Computed values

Crystal	Case	Functional	Alloy formation energy referenced to the corresponding Sn₄S₅Se₃ and Ge₄S₅Se₃ sheets [meV/atom]
ordered Sn₀.₇₅Ge₀.₂₅S₁.₂₅Se₀.₇₅	two-dimensional crystal	PET-OMat-S+D3(BJ) (machine-learned potential)	9.781